First-principles data

PBEsol run on Ca2Pt7CuP3 (I-4m2), neutral P vacancy (5-fold site), 26-atom cell (remark: doubtful: the cell's symmetry or starting geometry may have kept it from a lower structure) finished: DOS within ~0.4 eV of E_F = 0.527 states/eV per atom
r2SCAN run on AlV8Nb3 (P3m1), Al_Nb^0 defect (next to 1 Al, 3 Nb and 12 V), supercell size: 36 atoms finished: DOS within ~0.4 eV of E_F = 1.133 states/eV per atom
rVV10 run on MoW2TaSe8 (P-6m2), Mo_Se^0 defect (site 2 of 4), supercell size: 36 atoms finished: DOS within ~0.4 eV of E_F = 0.410 states/eV per atom
HSE06 run on Ni4MgCa2Sb3 (P-4m2), Ni_Sb^0 defect (4-fold site), supercell size: 30 atoms finished: DOS within ~0.4 eV of E_F = 0.436 states/eV per atom